When tetragonal KAgH2 [No. 122] is calculated with DFT (r2SCAN), the r2SCAN gap without the coupling is 2.65 eV.